Computed values

r2SCAN+rVV10 run on PtPdGeSi (Pm) finished: density of states N(E) averaged over approximately EF ± 0.4 eV = 0.269 states/eV per atom
DFT (LDA) run on Ta4N5 (#87), neutral V_Ta center, supercell size: 36 atoms finished: density of states N(E) averaged over approximately EF ± 0.4 eV = 0.181 states/eV per atom
RPBE run on PtCoO2 (#166) finished: density of states N(E) averaged over approximately EF ± 0.4 eV = 0.242 states/eV per atom
rSCAN run on NbMoSe4 (#51), S_Se center (next to 1 Mo and 2 Nb), 1-in-16 replacement (remark: doubtful: the cells may differ in a second way, such as a distortion that only some of them made, so their differences needn't come from the stated change) finished: density of states N(E) averaged over approximately EF ± 0.4 eV = 0.413 states/eV per atom
DFT-r2SCAN run on CaBe2Ge2-type CeIr2Si2 finished: density of states N(E) averaged over approximately EF ± 0.4 eV = 0.770 states/eV per atom, spin polarization near the Fermi level = 33.59 %, highest spin magnetic moment among all atomic sites = 0.521 μB
revPBE run on In5GaAs6 (Amm2), neutral In vacancy (next to 6 As and 2 In), 24-atom cell finished: density of states N(E) averaged over approximately EF ± 0.4 eV = 0.318 states/eV per atom
rSCAN run on CoNiSi4 (R-3m), Sn substituting for Si (10-fold site), 25% Sn finished: density of states N(E) averaged over approximately EF ± 0.4 eV = 0.246 states/eV per atom
DFT (LDA) run on Mg3Hf3Tl2 (#38), neutral V_Mg center (site 2 of 2), supercell size: 32 atoms finished: density of states N(E) averaged over approximately EF ± 0.4 eV = 0.662 states/eV per atom
rev-vdW-DF2 run on Nb2CS2, ultrathin sheet finished: density of states N(E) averaged over approximately EF ± 0.4 eV = 0.298 states/eV per atom
AM05 run on TiGaO3 (#161) finished: density of states N(E) averaged over approximately EF ± 0.4 eV = 0.530 states/eV per atom, spin polarization near the Fermi level = 88.47 %, highest spin magnetic moment among all atomic sites = 0.850 μB
DFT-r2SCAN run on Au2Na (Fd-3m), neutral Na vacancy, 24-atom cell finished: density of states N(E) averaged over approximately EF ± 0.4 eV = 0.248 states/eV per atom
DFT (LDA) run on InSbSe3, ultrathin sheet finished: density of states N(E) averaged over approximately EF ± 0.4 eV = 0.201 states/eV per atom